Q: What does r²SCAN+rVV10 give for Cl₈Ge₂InK (P-1)?
A: The monolayer thickness t (top to bottom atomic plane) is 5.46 Å, the stacking period per layer in the parent crystal is 7.07 Å and the shortest distance between atoms in adjacent layers is 3.25 Å.